We ran r2SCAN+rVV10 on Pb$_{2}$KBr$_{5}$ in P2$_{1}$/c, No. 14 and found that its shortest Pb–Br bond length is 2.97 Å and its shortest K–Br bond length is 3.33 Å.
When NbCs$_{5}$S$_{4}$F$_{2}$ in Amm2, No. 38 is calculated with r2SCAN+rVV10, the shortest Nb–S bond length is 2.28 Å and the shortest Cs–F bond length is 2.82 Å.
When MgPd2ZnGa in P21/m is calculated with r2SCAN meta-GGA, the σ$_{abs}$/V for a small spherical nanoparticle in water at λ = 400–700 nm is 22 μm²/μm³ and the σ$_{abs}$/V for a small spherical nanoparticle in water at λ = 700–1350 nm is 4.5 μm²/μm³.
When WMo2 in P-1 is calculated with r2SCAN meta-GGA, the stiffness coefficient c$_{44}$ is 137 GPa, the stiffness coefficient c$_{55}$ is 152 GPa, the stiffness coefficient c$_{66}$ is 153 GPa, the stiffness coefficient c$_{14}$ is 0.3 GPa, the stiffness coefficient c$_{15}$ is 0.1 GPa and the stiffness coefficient c$_{16}$ is -0.1 GPa.
When VNi2Pt in I4/mmm is calculated with r2SCAN meta-GGA, the mean Bader charge on vanadium atoms is 1.27 e, the mean Bader charge on nickel atoms is -0.11 e and the mean Bader charge on platinum atoms is -1.04 e.
We ran r2SCAN meta-GGA on SnMgY in P$\bar{6}$2m, No. 189 and found that its Fermi-level density of states g(E$_{F}$) in the presence of SOC is 0.46 per eV per atom.
We ran r2SCAN meta-GGA on Rh$_{5}$RuV$_{6}$ in P2/m, No. 10 and found that its formation energy is -0.40 eV/atom.
We ran HSE06 hybrid DFT on CoTi$_{3}$V$_{2}$P$_{6}$O$_{24}$ in P1, No. 1 and found that its theoretical band-gap energy is 1.72 eV.